Computed values

TbB [Cmcm] by r²SCAN+D4 => area-normalized exfoliation energy 104.1 meV/Å², exfoliation energy E_exf (dispersion term omitted) 93.64 meV/Å²
TiCrTe4 [No. 12] by r²SCAN+rVV10 => area-normalized exfoliation energy 21.8 meV/Å², exfoliation energy E_exf (dispersion term omitted) 5.47 meV/Å²